Calculated properties

| Compound | Symmetry | Case | Theory | Remark | ω_max(Γ) [cm-1] |
|---|---|---|---|---|---|
| Cd3S2Se | Immm | at 1 GPa | r²SCAN | without LO-TO splitting | 247 |